atomic Br adsorbed on Al-terminated D023-ZrAl3(110) | detailed balance with unit sticking on r2SCAN+rVV10//rev-vdW-DF2 (remark: the same calculation in rev-vdW-DF2 missed its lab check on binding energies) | log10 of the desorption rate constant in s⁻¹ (200 °C): -25.1 | log10 of the desorption rate constant in s⁻¹ (300 °C): -18.3 | log10 of the desorption rate constant in s⁻¹ (400 °C): -13.5